Simulation summary

| crystal | space group | theory | result |
|---|---|---|---|
| Sr3PdAg3 | C2/m | r2SCAN | minimum palladium–silver bond distance d_min 2.70 Å; minimum Ag–Ag interatomic distance 2.72 Å; minimum strontium–palladium bond distance d_min 3.17 Å; minimum strontium–silver bond distance d_min 3.22 Å |
| orthorhombic Y6Co2Pt | Immm | r2SCAN | minimum Co–Co interatomic distance 2.12 Å; minimum yttrium–cobalt bond distance d_min 2.73 Å; minimum yttrium–platinum bond distance d_min 2.96 Å |
| cubic Ni9Se8 | Fm-3m | r2SCAN | minimum nickel–selenium bond distance d_min 2.30 Å |
| tetragonal LiAgGa2Se4 | I-4 | r2SCAN | minimum gallium–selenium bond distance d_min 2.42 Å; minimum lithium–selenium bond distance d_min 2.56 Å; minimum silver–selenium bond distance d_min 2.65 Å |
| tetragonal CrPd9Zn2 | P4/mmm | r2SCAN | minimum palladium–zinc bond distance d_min 2.72 Å; minimum Pd–Pd interatomic distance 2.73 Å; minimum chromium–palladium bond distance d_min 2.74 Å |
| hexagonal LaCo6Sn6 | P6/mmm | r2SCAN | minimum cobalt–tin bond distance d_min 2.69 Å; minimum Sn–Sn interatomic distance 2.78 Å; minimum lanthanum–tin bond distance d_min 2.98 Å |
| hexagonal DyMgAg | P-62m | r2SCAN | minimum magnesium–silver bond distance d_min 2.79 Å; minimum dysprosium–silver bond distance d_min 3.10 Å |
| WRh3Ga2 | P4/mmm | r2SCAN | minimum rhodium–gallium bond distance d_min 2.59 Å; minimum tungsten–rhodium bond distance d_min 2.74 Å |